DFT results

| crystal | symmetry | case | theory | result |
|---|---|---|---|---|
| RhCo4 | R-3m, No. 166 | - | WC | density of electronic states g(E) within roughly 0.2 eV on either side of the Fermi level 1.275 states/eV per atom; spin polarization around the Fermi energy -39.89 %; maximum local spin moment 1.763 μ_B |
| elemental ruthenium | - | -3.6% biaxial strain parallel to (11-20) | GFN1-xTB (tight binding) | elastic strain energy 61.94 meV per atom; average in-plane stress (tensile positive) -20.69 GPa |